Computed values

Ru(CO)₂(a) → Ru(CO)(a) + CO(a) on the ruthenium (0001) surface by rev-vdW-DF2 -> Ru-O bond length in the transition state (breaking bond) 3.27 Å, magnitude of the TS imaginary frequency with the slab atoms held fixed 42 cm-1, transition-state net Bader charge of the adsorbate -0.60 e, zero-point energy contribution to the forward activation barrier -0.01 eV